Simulation summary

[HSE06] SrCd4Ge3 (space group P4/mmm): calculated VBM–CBM gap = 0.00 eV
[vdW-DF2] MnFeIr2Co2In2 (space group I222) (remark: doubtful: it includes the strain energy of another functional's geometry): E − E(P-4m2 order, 100% unlike pairs) = 19.87 meV/atom
[r2SCAN] MgAlNO (space group Pmc21): calculated minimum vertical band gap = 3.909 eV
[r2SCAN] Ni2CuAl4 (space group I4/mmm) (remark: doubtful): longitudinal wave speed c_L in a polycrystal = 6.455 km s⁻¹, speed of sound (shear waves, polycrystal) = 3.632 km s⁻¹, Debye temperature Θ_D from the average sound velocity = 507.5 K